crystal & case & theory & remark & min E$_{seg}$ vs. substitutional solute in bulk NiAl (E$_{seg}$ < 0: segregation favored) [eV] \\
\hline
Cl substituting for Al at the Σ3 (111)[1$\bar{1}$0] symmetric tilt grain boundary in NiAl with the CsCl structure & A = 0.57 nm² per solute & RPBE & not checked against measurements & -0.87 \\